* antiperovskite Ti₃InC (Pm3̄m, #221): r2SCAN net magnetization 0.00 μ_B/atom
* CaCdSb2 (P21/m): r2SCAN+rVV10 net magnetization 0.00 μ_B/atom
* GeAs2Te2 (C2/m): r2SCAN+rVV10 net magnetization 0.00 μ_B/atom
* NaTl₂ScF₆ (sodium thallium scandium fluoride) (Fm3̄m, #225): r2SCAN net magnetization 0.00 μ_B/atom
* KAsH₂ (P2₁/m, #11): r2SCAN+rVV10 net magnetization 0.00 μ_B/atom
* CaBi₂Te₄ (calcium bismuth telluride) (R3̄m, #166): optB86b-vdW net magnetization 0.00 μ_B/atom
* Zr7Zn (C2): PBEsol net magnetization 0.00 μ_B/atom
* NaCaSb (sodium calcium antimonide) (P6̄2m, #189): r2SCAN+rVV10 net magnetization 0.00 μ_B/atom
* SrTa₂O₆ (strontium tantalum oxide) (P3̄1m, #162): r2SCAN net magnetization 0.00 μ_B/atom
* ThO₂ (thorium oxide) (Fm3̄m, #225): HSE06 net magnetization 0.00 μ_B/atom
* KZnI (potassium zinc iodide) (P4/nmm, #129): HSE06 net magnetization 0.00 μ_B/atom
* LiTl₂GaF₆ (lithium thallium gallium fluoride) (Fm3̄m, #225): r2SCAN net magnetization 0.00 μ_B/atom
* Au₂Se (gold selenide) (R3̄m, #166): r2SCAN+rVV10 net magnetization 0.00 μ_B/atom
* SrMgSi (strontium magnesium silicide) (Pnma, #62): r2SCAN+rVV10 net magnetization 0.00 μ_B/atom
* ThZn2 (P6/mmm): r2SCAN net magnetization 0.00 μ_B/atom
* alpha-SbBr₃: r2SCAN+D3 net magnetization 0.00 μ_B/atom